Formula & Symmetry & System & Functional & Remark & Result \\
\hline
CsPO$_{2}$H$_{2}$ & Pnma & Si$_\text{P}$ defect, 1 in 8 & DFT (r2SCAN) & - & substitution energy 2.26 eV \\
W2IrRh & - & (110) film, about 8 Å thick, with Co for the outermost Rh & HSEsol & - & density of states within about 0.2 eV of the Fermi level 0.504 states/eV per atom; spin polarisation near the Fermi level -2.16 % \\
iron sesquioxide (Fe$_{2}$O$_{3}$) & - & thin (100)-oriented layer, about 10 Å thick, with Al for the outermost Fe & hybrid DFT (HSE06) & - & largest spin moment on one atom 0.965 μB \\
ordered AlP$_{0.4}$As$_{0.6}$ & C2 & - & DFT (r2SCAN) & - & formation energy -0.68 eV per atom \\
IrCo$_{2}$Al intermetallic & - & thin (110)-oriented layer, about 7 Å thick, with Ga for the outermost Al & DFT (PBEsol) & - & work function 5.05 eV \\
Rh$_{3}$Ni intermetallic & Pm-3m & Zn$_\text{Ni}$ defect, 1 in 8 & HSE12s & doubtful & net spin moment of the cell 23.39 μB \\
Sb6STe8 & Cm & sheet, 1 layer & HSE06+D3 & - & theoretical band gap 1.14 eV \\
Ca$_{2}$Zn$_{3}$In intermetallic & Cm & (0 1 0)-oriented surface, 6.8 Å film & HSEsol & - & density of states within about 0.2 eV of the Fermi level 0.388 states/eV per atom \\
Mg$_{4}$ScSe$_{5}$ (magnesium scandium selenide) & I4/mmm & (1 0 0)-oriented surface, 7.7 Å film & DFT (PBEsol) & - & work function 3.44 eV \\
WIr$_{2}$Ga intermetallic & - & thin (110)-oriented layer, about 10 Å thick, with Sn for the outermost Ga & hybrid DFT (HSE06) & - & theoretical band gap 0.00 eV \\
In$_{4}$AlP$_{4}$Sb(0 1 0) slab & Imm2 & 8.4 Å film & DFT (PBEsol) & - & electron affinity 4.09 eV \\
TaRuCoGa & F-43m & (110) surface, 8.5 Å film & hybrid DFT (HSE06) & - & net magnetic moment 0.27 μB per atom \\
SrMnF$_{6}$ (strontium manganese fluoride) & R-3m & - & DFT (PBEsol) & doubtful & hole mass (harmonic mean over directions) 4.964 m_e \\
LaSc2Ga2 & I4/mmm & (100) surface, 8.8 Å film & DFT (r2SCAN) & - & mean distance to the nearest neighbour 2.744 Å; distance between the film's outermost nuclei 6.638 Å; shortest distance between two atoms 2.414 Å \\
Cu7GaAl4 & P-1 & - & PET-OMat-S (machine-learned potential) & - & volume 13.1 Å³ per atom \\
MoMnFeAl intermetallic & F-43m & (1 1 0)-oriented surface, 8.2 Å film & DFT (r2SCAN) & doubtful & surface energy 2.22 J/m² \\
Mg9Si5 & P63/m & Sb substituting for Mg (11-fold site), 1 in 18 & hybrid DFT (HSE06) & - & density of states within about 0.4 eV of the Fermi level 0.106 states/eV per atom \\
Mg6In8Ga & R-3 & (0001) surface, 12.2 Å film & OFR2 & doubtful & density of states within about 0.2 eV of the Fermi level 0.355 states/eV per atom \\
ordered Pd$_{4}$Te$_{0.5}$S$_{0.5}$ & P-4 & - & DFT (r2SCAN) & - & theoretical band gap 0.00 eV \\
Pb$_{5}$ZnS$_{5}$Te & P1 & V$_\text{S}^{0}$ defect (site 1 of 5), 24-atom cell, from the pure elements & hybrid DFT (HSE06) & doubtful: it includes the strain energy of another functional's geometry & formation energy 2.00 eV \\
Hf$_{3}$Fe$_{2}$In$_{3}$ intermetallic & P31m & Cd$_\text{In}$ defect, 1 in 9 & BLYP & doubtful: it includes the strain energy of another functional's geometry & substitution energy -0.13 eV \\
CdHg$_{2}$Zn$_{2}$S$_{5}$ (cadmium mercury zinc sulfide) & R3m & - & DFT (PBEsol) & - & lowest optical phonon at the zone centre (negative if imaginary) 20.74 cm⁻¹ \\
Cs$_{2}$VF$_{4}$ (cesium vanadium fluoride) & I4/mmm & (0 0 1)-oriented surface, 14.6 Å film & vdW-DF-C09 & not the ground state & net magnetic moment 0.43 μB per atom \\
Na$_{2}$SrThTe$_{4}$ (sodium strontium thorium telluride) & P2/m & Sb$_\text{Te}$ defect (next to 3 Na, 1 Sr and 2 Th), 1 in 16 & LC-ωPBE & - & theoretical gap between filled and empty levels 5.384 eV; net spin moment of the cell 1 μB; largest spin moment on one atom 0.532 μB \\